Q: What does r2SCAN+SOC give for the (11-20) surface of Hf2S (dihafnium sulfide) (P6_3/mmc) (10.0 Å film)?
A: The DOS within ~0.2 eV of E_F is 0.476 states/eV per atom.

Q: What does r²SCAN give for a neutral Zr vacancy (site 3 of 4) in CaPb3Zr4O12 (P1) (40-atom cell, from the pure elements)?
A: The defect formation energy is 13.12 eV.

Q: What does revTPSS give for a neutral Pt vacancy in Ca2PtPdSn4 (Amm2) (32-atom cell)?
A: The DOS within ~0.4 eV of E_F is 0.378 states/eV per atom.

Task: estimate the r²SCAN result for a neutral Mo vacancy defect (Vac_Mo) in a sheet of WMo2O8 (33-atom cell) (remark: doubtful: the cell's symmetry or starting geometry may have kept it from a lower structure).
Answer: thickness between the outermost atoms 6.972 Å, average nearest-neighbor outward relaxation at the defect site 0.011 Å and maximum displacement of a host atom from its unrelaxed position 0.250 Å

Task: estimate the optB88-vdW result for WAlN2(11-20) surface (P3m1) (7.5 Å film).
Answer: WF 4.02 eV

Task: estimate the HSE06 result for Sn at the Al position (Sn_Al) (site 3 of 7) in Al7P2AsSb4 (R3m) (1 in 28) (remark: doubtful).
Answer: computed maximum bandgap in the neighbourhood of the Fermi energy 0.909 eV

Q: What does r²SCAN give for Ba3Sr3S2Te2Se2 (P2/m)?
A: The average distance d_avg from Ba to the 6 nearest atoms is 3.280 Å and the average distance d_avg from Sr to the 6 nearest atoms is 3.279 Å.

Task: estimate the PBEsol result for Zn at the Li position (Zn_Li) (site 2 of 3) in Li7TaO6 (R3) (1 in 14).
Answer: net magnetic moment of the simulation cell (spin only) 1 μB and highest spin moment of any atom 0.099 μB

Q: What does PET-MAD-S 1.6 (machine-learned potential) give for neutral N at an interstitial site (N_i) in Sc6ZnAl5 (Cmmm) (36-atom cell, from the pure elements)?
A: The defect formation energy is -2.77 eV.

Q: What does MS-B86bl give for a neutral Li interstitial in RbMnI3 (P-1) (30-atom cell, from the pure elements) (remark: doubtful: it includes the strain energy of another functional's geometry)?
A: The defect formation energy is 0.12 eV.

Q: What does HSE06 give for Pb5S3Se2(110) surface (I4/mmm) (9.0 Å film)?
A: The surface energy per unit area is 0.24 J/m².

Task: estimate the PBEsol+DMFT result for an atomically thin sheet of VSn4Se10 (C2/m) (2 layers).
Answer: largest instantaneous d-shell magnetic moment 1.965 μB